Calculated properties

| compound | case | functional | remark | result |
|---|---|---|---|---|
| α-cristobalite SiO₂(101) surface with 4.9 single silanol groups per nm² | C atom (in a molecule with no bond to the surface; bonded to 2 H, C and S) of intact adsorbed HexSH, surface concentration Γ = 0.61 nm⁻² | r²SCAN+rVV10 | - | d(C–H) 1.09 Å; carbon–carbon bond length 1.52 Å; d(C–S) 1.83 Å; vertical position with respect to the top non-H surface atom prior to adsorption 1.5 Å |
| Ru(0001), with a quarter layer of O in hcp hollows (2×2) | C atom (bonded to H, O and C, and to Ru of the surface) of intact adsorbed benzaldehyde, coverage 0.99 per nm² | r²SCAN+rVV10 | a bond of the surface opens | d(C–H) 1.09 Å; d(C–O) 1.32 Å; carbon–carbon bond length 1.44 Å; d(C–Ru_surf) 2.35 Å; vertical position with respect to the top non-H surface atom prior to adsorption 1.0 Å |